the aqueous equilibrium [Al(H2O)6]³⁺ + C6H5O7³⁻ ⇌ [Al(C6H5O7)(H2O)3] + 3 H2O, ligand, in any protonation state: citrate; ωB97M-V/C-PCM//B3LYP-D4 with no outer waters (remark: the same calculation in ωB97M-V/SMD missed its lab check); log10 K_assoc at T = 25 °C 54.0
[Mg(H2O)6]²⁺ + C4H4O6²⁻ = [Mg(C4H4O6)(H2O)5] + H2O (aqueous), ligand, in any protonation state: L-tartrate; ωB97M-V/SMD//B3LYP-D4 with no outer waters (remark: this method missed its lab check; the method's mean absolute error on like measurements is 8.1 log units); log10 K_assoc at T = 25 °C 7.2; standard reaction free energy ΔG° at 25 °C -41.3 kJ/mol
reaction [Y(HO2)(H2O)6]²⁺ + HO2⁻ ⇌ [Y(HO2)2(H2O)5]⁺ + H2O in aqueous solution, ligand, in any protonation state: peroxide; PBE0-D3(BJ)/SMD//B3LYP-D4 with no outer waters (remark: the same calculation in ωB97M-V/SMD missed its lab check; the method's mean absolute error on like measurements is 8.8 log units); log10 K_assoc at T = 25 °C 9.3
the aqueous equilibrium [Ru(NH3)3(H2O)3]²⁺ + NH3 ⇌ [Ru(NH3)4(H2O)2]²⁺ + H2O; r²SCAN-D4/SMD//B3LYP-D4 with 12 explicit outer waters (remark: the same calculation in ωB97M-V/SMD missed its lab check; the method's mean absolute error on like measurements is 1.9 log units); log10 K_assoc at T = 25 °C 5.5
[Ga(H2O)6]³⁺(aq) + F⁻(aq) ⇌ [GaF(H2O)5]²⁺(aq) + H2O; r²SCAN-D4/SMD//B3LYP-D4 with 12 explicit outer waters (remark: the same calculation in ωB97M-V/SMD missed its lab check; the method's mean absolute error on like measurements is 1.9 log units); log10 K_assoc at T = 25 °C 6.7
reaction of [Co(H2O)6]²⁺ with C2H3N3 in water to give [Co(C2H3N3)(H2O)5]²⁺ and H2O, ligand, in any protonation state: 1,2,3-triazole; PBE0-D3(BJ)/SMD//B3LYP-D4 with no outer waters (remark: the same calculation in ωB97M-V/SMD missed its lab check; the method's mean absolute error on like measurements is 8.8 log units); log10 K_assoc at T = 25 °C 1.1
[Mo(H2O)6]³⁺(aq) + F⁻(aq) ⇌ [MoF(H2O)5]²⁺(aq) + H2O; ωB97M-V/SMD//B3LYP-D4 with no outer waters (remark: this method missed its lab check; the method's mean absolute error on like measurements is 8.1 log units); log10 K_assoc at T = 25 °C 22.0; standard reaction free energy ΔG° at 25 °C -125.5 kJ/mol
ligand substitution in water (C4H5NO4²⁻ + [In(H2O)6]³⁺ ⇌ [In(C4H5NO4)(H2O)4]⁺ + 2 H2O), ligand, in any protonation state: iminodiacetate; PBE0-D3(BJ)/SMD//B3LYP-D4 with 12 explicit outer waters (remark: the same calculation in ωB97M-V/SMD missed its lab check; the method's mean absolute error on like measurements is 2.2 log units; a structure keeps a stray imaginary mode); log10 K_assoc at T = 25 °C 17.1
ligand substitution [Ce(H2O)8]³⁺ + SO4²⁻ → [Ce(SO4)(H2O)7]⁺ + H2O in water, ligand, in any protonation state: sulfate; PBE0-D3(BJ)/SMD//B3LYP-D4 with 12 explicit outer waters (remark: the same calculation in ωB97M-V/SMD missed its lab check; the method's mean absolute error on like measurements is 2.2 log units); log10 K_assoc at T = 25 °C 6.3
equilibrium [PtCl4(H2O)2](aq) + Cl⁻(aq) ⇌ [PtCl5(H2O)]⁻(aq) + H2O; ωB97M-V/SMD//B3LYP-D4 with 12 explicit outer waters plus a DLPNO-CCSD(T) correction found without them (remark: the same calculation in ωB97M-V/SMD missed its lab check; the method's mean absolute error on like measurements is 2.3 log units); log10 K_assoc at T = 25 °C 3.1
[Ni(H2O)6]²⁺ + C4H4O6²⁻ = [Ni(C4H4O6)(H2O)5] + H2O (aqueous), ligand, in any protonation state: L-tartrate; LC-ωPBE-D3(BJ)/SMD//B3LYP-D4 with no outer waters (remark: the same calculation in ωB97M-V/SMD missed its lab check; the method's mean absolute error on like measurements is 8.8 log units); log10 K_assoc at T = 25 °C 9.7
[Pb(NH3)2(H2O)2]²⁺(aq) + NH3(aq) ⇌ [Pb(NH3)3(H2O)2]²⁺(aq); ωB97M-V/SMD//B3LYP-D4 with no outer waters (remark: this method missed its lab check; the method's mean absolute error on like measurements is 8.1 log units); log10 K_assoc at T = 25 °C 1.6; standard reaction free energy ΔG° at 25 °C -9.3 kJ/mol